First-principles data

r2SCAN and r2SCAN+rVV10 run on BaMg₂BiSb (P3m1) (remark: signs depend on the cell's orientation) finished: Pockels coefficient r33 = 0.59 pm/V, Pockels coefficient r13 = -0.40 pm/V, Pockels coefficient r22 = 0.17 pm/V, Pockels coefficient r51 = 0.15 pm/V
r²SCAN run on Zn₃WN₄ (I4̄2m) (remark: signs depend on the cell's orientation) finished: Pockels coefficient r41 = 2.83 pm/V, Pockels coefficient r63 = 2.67 pm/V
r²SCAN run on Ca₇NbSi₄O₁₇F (Pc) (remark: signs depend on the cell's orientation) finished: Pockels coefficient r33 = 0.11 pm/V, Pockels coefficient r13 = 0.09 pm/V, Pockels coefficient r42 = -0.03 pm/V, Pockels coefficient r62 = 0.01 pm/V
r2SCAN and r2SCAN+rVV10 run on zinc dichloride (I4̄2d) (remark: signs depend on the cell's orientation) finished: Pockels coefficient r63 = -3.15 pm/V, Pockels coefficient r41 = -2.26 pm/V
r²SCAN run on monoclinic Ga2S3 (Cc) (remark: signs depend on the cell's orientation) finished: Pockels coefficient r13 = 1.78 pm/V, Pockels coefficient r51 = 1.47 pm/V, Pockels coefficient r31 = 0.32 pm/V, Pockels coefficient r53 = -0.24 pm/V
r2SCAN and r2SCAN+rVV10 run on Tl₂ZnI₄ (P2₁) (remark: signs depend on the cell's orientation) finished: Pockels coefficient r41 = 0.37 pm/V, Pockels coefficient r63 = 0.29 pm/V
r²SCAN run on AgHgPS₄ (Pc) (remark: signs depend on the cell's orientation) finished: Pockels coefficient r11 = -6.93 pm/V, Pockels coefficient r23 = -5.04 pm/V, Pockels coefficient r31 = 4.84 pm/V, Pockels coefficient r42 = -4.77 pm/V, Pockels coefficient r13 = 3.50 pm/V, Pockels coefficient r53 = 3.47 pm/V
r2SCAN and r2SCAN+rVV10 run on copper tungsten selenide (I4̄2m) (remark: signs depend on the cell's orientation) finished: Pockels coefficient r41 = -3.58 pm/V, Pockels coefficient r63 = -2.45 pm/V
r2SCAN and r2SCAN+rVV10 run on ZnSiSb₂ (I4̄2d) (remark: signs depend on the cell's orientation) finished: Pockels coefficient r63 = -3.79 pm/V, Pockels coefficient r41 = -3.51 pm/V
r²SCAN run on LaBiV₂O₈ (I4̄m2) (remark: signs depend on the cell's orientation) finished: Pockels coefficient r13 = 15.8 pm/V, Pockels coefficient r51 = 3.73 pm/V
r²SCAN run on MgZn3S4 (Pm) (remark: signs depend on the cell's orientation) finished: Pockels coefficient r31 = -0.64 pm/V, Pockels coefficient r53 = -0.59 pm/V, Pockels coefficient r13 = 0.03 pm/V, Pockels coefficient r51 = 0.01 pm/V
r²SCAN run on Mg₂GaSbO₆ (R3) (remark: signs depend on the cell's orientation) finished: Pockels coefficient r13 = -1.32 pm/V, Pockels coefficient r33 = 0.40 pm/V, Pockels coefficient r51 = 0.34 pm/V, Pockels coefficient r11 = -0.32 pm/V, Pockels coefficient r22 = -0.25 pm/V, Pockels coefficient r41 = 0.13 pm/V